{"compound": "Co4As3S5", "space_group": "R3, rhombohedral", "method": "r²SCAN", "theoretical whole band gap of the insulating spin [eV]": 1.38}
{"compound": "Sr6ScRu2O12", "space_group": "C2/m, monoclinic", "method": "r²SCAN", "theoretical whole band gap of the insulating spin [eV]": 2.12}
{"compound": "Rb2V3MoF12", "space_group": "R-3m, rhombohedral", "method": "r2SCAN+U", "theoretical whole band gap of the insulating spin [eV]": 7.28}
{"compound": "NaPu3Cl8", "space_group": "R-3m, rhombohedral", "method": "r2SCAN+rVV10", "theoretical whole band gap of the insulating spin [eV]": 5.36}
{"compound": "Ba2GdO4", "space_group": "I4/mmm, tetragonal", "method": "r²SCAN", "theoretical whole band gap of the insulating spin [eV]": 4.42}
{"compound": "Rb2Pa2PuTe6", "space_group": "C2/m, monoclinic", "method": "r2SCAN+rVV10", "theoretical whole band gap of the insulating spin [eV]": 2.25}
{"compound": "Ce2VCdAs2O2", "space_group": "P-4m2, tetragonal", "method": "r²SCAN", "theoretical whole band gap of the insulating spin [eV]": 1.79}
{"compound": "RbPu3Br8", "space_group": "Pm-3m, cubic", "method": "r2SCAN+rVV10", "theoretical whole band gap of the insulating spin [eV]": 4.46}